First-principles data

When orthorhombic RbNiO2 (Cmcm, #63) is calculated with r2SCAN meta-GGA, the volume per atom is 19 A^3/atom.

We ran r2SCAN meta-GGA on orthorhombic Tm2PtGe6 (Amm2, #38) and found that its volume per atom is 20 A^3/atom.

When tetragonal MnFeAlSn (I-4m2, #119) is calculated with r2SCAN meta-GGA, the volume per atom is 15 A^3/atom.

We ran r2SCAN+U on monoclinic LiCuVF7 (C2, #5) and found that its volume per atom is 11 A^3/atom.